Crystal & Symmetry & System & Theory & Result & measured \\
\hline
Pt2Ni3 & No. 139 & (110) surface, 5.7 Å film & DFT-r2SCAN & surface energy 2.19 J m⁻² & - \\
monoclinic LaTaO4 & P21/c & C substituting for O (site 4 of 4), 1 in 16 & DFT-HSE06 & unit-cell edge length a 7.780 Å; lattice parameter b 5.597 Å; c 7.804 Å; ⟨dNN⟩ (dopant site, 2-fold coordination) 2.160 Å; relative change in mean atomic volume 1.976 % & - \\
LaAu2GaSn & No. 129 & - & DFT (LDA) & DOS within ~0.2 eV of EF 0.395 states/eV per atom & - \\
ZnSe & No. 166 & - & HSE06+D3 & unit-cell edge length a 4.052 Å; c 19.59 Å; theoretical density 5.165 g cm⁻³; ⟨dNN⟩ 2.443 Å; average nearest-neighbor distance around Se (CN = 4) 2.492 Å & ZnSe (F-43m): density = 5.27 g/cm³ (300 K) \\